{"compound": "Pt2PdTe6", "space_group": "P-31m", "system": "(11-20) surface, 10.5 Å film", "method": "HSE12s", "remark": "doubtful: it includes the strain energy of another functional's geometry", "surface energy per unit area [J m⁻²]": 0.5}
{"compound": "Y₅PtSe₄", "space_group": "I4/mmm, tetragonal", "system": "(100) face, 6.0-Å-thick slab", "method": "r2SCAN+D3(BJ)", "remark": "doubtful: it includes the strain energy of another functional's geometry", "surface energy per unit area [J m⁻²]": 1.3}